Computed values

crystal & space group & case & functional & QTAIM charge of the Pt atom with the defect in the -1 charge state [e] & QTAIM charge of the Pt atom with the defect in the -2 charge state [e] \\
\hline
ordered Mg0.75Cd0.25Te & P-43m & Pt_Mg defect, alloy with an ordered atomic arrangement & r²SCAN+rVV10 & -0.39 & -0.58 \\